[r2SCAN] cubic ScCuZn2 in Fm-3m, cubic: net spin moment = 0.00 μB per atom
[r2SCAN+rVV10] orthorhombic Lu2Pd2Pb in Cmmm, orthorhombic: net spin moment = 0.00 μB per atom
[r2SCAN+rVV10] Ca2Ag2Sn2Te5 in P-3m1: net spin moment = 0.00 μB per atom
[PBEsol] rhombohedral Zr7N in R-3, rhombohedral: net spin moment = 0.00 μB per atom
[r2SCAN+rVV10] trigonal BaGe2I4 in P-3m1, trigonal: net spin moment = 0.00 μB per atom
[PBEsol] CaFe2Si2 in I4/mmm: net spin moment = 0.29 μB per atom
[r2SCAN] GaNbO4 in C2/m: net spin moment = 0.00 μB per atom
[r2SCAN] cubic ordered Cs0.5K0.5MgF3 in Pm-3m, cubic: net spin moment = 0.00 μB per atom
[r2SCAN] cubic CuBe3 in Pm-3n, cubic: net spin moment = 0.00 μB per atom
[r2SCAN+rVV10] tetragonal AgTeI in P41, tetragonal: net spin moment = 0.00 μB per atom
[r2SCAN] SrNiP in P-6m2: net spin moment = 0.00 μB per atom
[r2SCAN] cubic Mg(CN)2 in P-43m, cubic: net spin moment = 0.00 μB per atom